When the (116) tetragonal Pd5Au2Sn surface [I4/mmm] is calculated with DFT-r2SCAN, the γ_surf is 1.41 J/m2. When the (130) surface of Sr2BeO3 [C2/c] is calculated with DFT-r2SCAN, the γ_surf is 0.74 J/m2. When the (1-11) surface plane of triclinic BiNiO(AsO4) [P-1] is calculated with r2SCAN+U, the γ_surf is 0.67 J/m2. We ran r2SCAN+rVV10 on the (111) surface of NaLa(CO3)2 [Pmc21] and found that its γ_surf is 0.90 J/m2. When the (112) surface of TiPd2 [I4/mmm] is calculated with DFT-r2SCAN, the γ_surf is 1.78 J/m2. When the (011) surface plane of monoclinic manganese(II) arsenate (Mn3(AsO4)2) [P21/c] is calculated with r2SCAN+U, the γ_surf is 0.51 J/m2. We ran r2SCAN+rVV10 on the (10-17) rhombohedral Bi2Sb2S3 surface [R-3m] and found that its γ_surf is 0.60 J/m2. When the (110) orthorhombic YCo3 surface [Cmcm] is calculated with DFT-r2SCAN, the γ_surf is 1.60 J/m2.